1. single Si atom adsorbed on a suspended 2H-WSe2 monolayer: r2SCAN+rVV10 stable charge state at midgap Fermi level 0.00 e